Computed values

| formula | space group | case | functional | remark | surface energy per unit area [J m-2] |
|---|---|---|---|---|---|
| IrPt(001) surface | #141 | slab thickness = 11.6 Å | LDA | doubtful: it includes the strain energy of another functional's geometry | 3.33 |
| Fe<sub>2</sub>HfSi<sub>2</sub>(010) surface | #57 | slab thickness = 10.4 Å | PBEsol | doubtful | 2.62 |